Simulation summary

Compound & Space group & Case & Method & Remark & Total spin moment m$_s$ of the cell [μB] & Maximum atom-resolved spin moment [μB] \\
\hline
SnS2 & I-42d & Sb substituting for Sn, 1 in 10 & r2SCAN & - & 0.999 & 0.137 \\
Pb8SSe7 & Pmmm & neutral Pb vacancy (site 4 of 4), 32-atom cell & BLYP & doubtful: the moment doesn't fit the electron count, so bands are partly filled on this k-mesh & 0.715 & 0.051 \\
chalcopyrite MgSiAs$_2$ & I$\bar{4}$2d & Au$_\text{Mg}$, substituted fraction x = 1/16 & r2SCAN & - & 0.998 & 0.157 \\
Cs2PoBr6 & Fm-3m & Al substituting for Po, 1 in 4 & LDA & doubtful & 0.000 & 0.000 \\
Cd2 Hg1 Te4 Zn1 & R3m & Bi$_\text{Te}$ (next to 1 Cd and 3 Hg), substituted fraction x = 1/16 & BEEF-vdW & doubtful: the moment doesn't fit the electron count, so bands are partly filled on this k-mesh & 0.556 & 0.113 \\
Ca3 In1 N3 & P6$_3$/m & neutral V$_\text{Ca}$, 28-site supercell & r2SCAN & - & 2 & 0.691 \\
orthorhombic LaInO$_3$ & Pnma & Ca$_\text{La}$, substituted fraction x = 1/8 & PBEsol & doubtful: the moment doesn't fit the electron count, so bands are partly filled on this k-mesh & 0.669 & 0.040 \\
B2 F8 V1 & C2/m & O$_\text{F}$ (site 3 of 3), 6.25% O-doped & LDA & - & 5 & 3.009 \\
beta-GaS & P6$_3$/mmc & Re$_\text{Ga}$, substituted fraction x = 1/16 & LDA & doubtful & 0.373 & 0.233 \\
ZnN6 & P1 & Ni substituting for Zn, 1 in 4 & r2SCAN+rVV10 & - & 2 & 1.563 \\
Cs3 Mn1 O3 & P1 & neutral V$_\text{Cs}$ (5-fold site), 28-site supercell & LDA & - & 1 & 3.612 \\
In2 Mg3 O8 Sn1 & Cm & neutral V$_\text{Mg}$ (site 1 of 3), 28-site supercell & AM05 & - & 2 & 0.613 \\